Formula; Space group; System; measured; Theory; B0 [GPa]
rhombohedral Si5CSn4; R3m; -; -; PET-OMAD-S (machine-learned potential); 70
cubic ordered PbZr0.5Ti0.5O3; Fm-3m; -; PbZr0.5Ti0.5O3 (alloy): bulk modulus = 76 GPa (ceramic, sample possibly porous); MACE-MPA-0+D3(BJ) (machine-learned potential); 172
rhombohedral Zn6S5Te; R3; -; -; Stillinger-Weber (force field); 78
monoclinic Al3BNP3; Cm; -; -; DFT (PBEsol); 106
Ir7Ag; Fmm2; -; -; PET-OMat-S (machine-learned potential); 294
tetragonal NbCo2Cu; I4/mmm; -; -; DFT (PBEsol); 232
rhombohedral MnIr2Ga4; R-3m; -; -; MACE-MPA-0 (machine-learned potential); 143
cubic Ba2UCrO6; Fm-3m; -; -; DFT (PBEsol); 156
rhombohedral Sc4NiPt2Co; R-3m; -; -; PET-OMat-S (machine-learned potential); 122
tetragonal CuTa2Sb3; P-4m2; -; -; PET-OMAD-S (machine-learned potential); 136
monoclinic Sc4GeAsTe2; P2/m; -; -; DFT (PBEsol); 78
tetragonal CoPtNi3Al5; I4/mmm; -; -; MACE-MPA-0 (machine-learned potential); 181
CsCl-type ruthenium aluminide; -; -; bulk modulus = 208 GPa; DFT (r2SCAN); 223
tetragonal Pu2Rh2In; P4/mbm; -; -; PET-OMat-S (machine-learned potential); 98
Na2SnCl4; Cmmm; on the lattice of Na2SnBr4; -; DFT (PBEsol); 8
Sc3In3SnSe8; R-3m; -; -; DFT (PBEsol); 39
hexagonal Zr6PtAl2; P-62m; -; -; MACE-MPA-0 (machine-learned potential); 115
tetragonal HfAgSi2; P4/nmm; on the lattice of HfCuSi2; -; SevenNet-l3i5 (machine-learned potential); 211
tetragonal MgHg2S2Se; I4mm; -; -; PET-OMAD-S (machine-learned potential); 67
cubic Rh7Ag; Fm-3m; -; -; PET-OMat-S (machine-learned potential); 211
cubic NbIrSi; F-43m; -; -; PET-OMat-S (machine-learned potential); 205
IrPtCuAl3; Cmmm; -; -; PET-OMat-S (machine-learned potential); 167
cubic TaIr7; Fm-3m; -; -; PET-MAD-S 1.6 (machine-learned potential); 281
cubic dicobalt silicide; Fm-3m; -; -; DFT (PBEsol); 205